DFT results

PBEsol predicts that ruthenium replacing copper in intermetallic CuAl (space group C2/m) (Cu 2a site, β = 125°) (remark: not checked against measurements) has a defect formation energy relative to the lowest-energy Ru site at the Cu-rich limit where a native defect becomes spontaneous of 0.42 eV, a defect formation energy relative to the lowest-energy Ru site at the Al-rich limit where a native defect becomes spontaneous of 0.42 eV and a formation energy above that of the most favorable Ru site, for chemical potentials at the middle of their allowed range of 0.42 eV.
PBEsol ΔSCF on r2SCAN+rVV10 geometries predicts that an O atom (in CO; bonded to C) of reacted COS (split into CO (on Rh) and S (on Rh)) on clean Rh(111) surface (coverage 1.01 × 10¹⁴ cm⁻²) (remark: its lab check passed, but had no case like this; other products may be lower) has an O 1s binding energy (referenced to the Fermi level, calibrated to one measured line) of 530.42 eV.
transition-state theory on ωB97M-V//r2SCAN+rVV10 predicts that the reaction [C5H9O2]* + HfCp(NMe2)3 → NMe2* + [C5H9O2]Hf(C5H5)(NMe2)2* (HfCp(NMe2)3 = (cyclopentadienyl)tris(dimethylamido)hafnium) at a full inhibitor layer of pivalic acid (bound by tBuCOOH + OH* → C5H9O2* + H2O; 3.3 per nm²), less one molecule per cell, on amorphous HfO2 with 6.7 OH per nm² (1.19 nm² cell, gas at 10 Pa) (remark: not checked against measurements; a product has no bond to the surface, and might desorb; an unconfirmed saddle; one patch of a glass that a learned potential made; with estimated vibrations) has a log10 of net reaction events per site per second at 150 °C, disregarding competing reactions of -14.3, a log10 of net reaction events per site per second at 250 °C, disregarding competing reactions of -12.7 and a log10 of net reaction events per site per second at 350 °C, disregarding competing reactions of -11.8.
B2GP-PLYP-D3(BJ)//ωB97X-D3(BJ) gives the gas-phase dissociative ionization e⁻ + Nb(OEt)4 → Nb(OEt)3⁺ + OEt + 2 e⁻ (remark: not checked against measurements; a structure keeps a stray imaginary mode) a thermochemical threshold Eth(0 K) of 9.30 eV.